DFT results

At the MACE-MPA-0 (machine-learned potential) level, ordered Mg0.5Zn0.5O in No. 166 shows an E − E(Pmmn) of 5.76 meV/atom.

According to WC, Ta2O5 in Pbam has an E − E(Pmmn) of 99.30 meV/atom.

At the MACE-MPA-0+D3(BJ) (machine-learned potential) level, ordered Hf0.5Zr0.5O2 in No. 65 shows an E − E(Pmmn) of 19.52 meV/atom.

At the r2SCAN+rVV10 level, Fe1 Ni3 in No. 225 (remark: doubtful: it includes the strain energy of another functional's geometry) shows an E − E(Pmmn) of 110.0 meV/atom.

At the RPBE level, CoSi in P63/mmc (remark: doubtful: it includes the strain energy of another functional's geometry) shows an E − E(Pmmn) of 489.7 meV/atom.

According to LDA, Ni3 Sb1 in No. 221 (remark: doubtful: it includes the strain energy of another functional's geometry) has an E − E(Pmmn) of 15.09 meV/atom.

At the LDA level, Ag3Sb in P-6m2 (remark: doubtful: it includes the strain energy of another functional's geometry) shows an E − E(Pmmn) of 128.8 meV/atom.